| crystal | symmetry | theory | volume [Å³/atom] |
|---|---|---|---|
| U2Co3Al | R-3m | r²SCAN | 14.6 |
| rhombohedral Cr3 Tb3 Te4 | R-3m | r²SCAN | 24.4 |
| monoclinic Ni4 P3 Ti2 | Pm | r2SCAN+rVV10 | 11.9 |
| monoclinic Nd2 O10 Tb4 | C2/m | r²SCAN | 14.0 |